Calculated properties

At the AM05 level, Hg₂Cd₂MgS₅ (R3m) shows a mean electron mass of 0.08 m_e. According to r2SCAN-L, ZrBa₂S₂Te₂ (I4/mmm) (remark: doubtful: the gap is so narrow that the bands may be inverted) has a mean electron mass of 0.32 m_e. According to PBEsol, CaKAt₃ (P6₃/mmc) has a mean electron mass of 0.25 m_e. At the mBJ level, ordered Hf₀.₇₅Zr₀.₂₅O₂ (P2/m) shows a mean electron mass of 1.31 m_e. At the r2SCAN level, Al₂InAsSb₂ (P3m1) (remark: doubtful: the gap is so narrow that the bands may be inverted) shows a mean electron mass of 0.09 m_e. At the r2SCAN level, Sr₃AsBr₃ (Pm3̄m) shows a mean electron mass of 0.41 m_e. According to LDA, InRb₅C₂O₆F₂ (Pm) (remark: doubtful) has a mean electron mass of 1.12 m_e. According to r2SCAN+D3(BJ), Li₂Na₂Cs₄TeSe₃ (Fmm2) has a mean electron mass of 0.28 m_e.